Calculated properties

When Ge2SiN4 (space group I-42d) is calculated with HSE06@PBE, the computed electronic band gap is 4.09 eV. We ran DFT (PBEsol) on 2-MnP4 and found that its computed electronic band gap is 0.44 eV. As measured, MnP4 (monoclinic 8-layer (8L), C2/c) has a band gap of 0.28 eV (single crystal, thermal gap, twice the resistivity activation energy, resistivity vs temperature). When GaAl4P5 (space group Cm) (+2% biaxial strain in the (001) plane) is calculated with rSCAN, the computed electronic band gap is 1.69 eV. We ran PBE+D4 on Cs2NaBiF6 (space group P4/mmm) and found that its computed electronic band gap is 3.15 eV.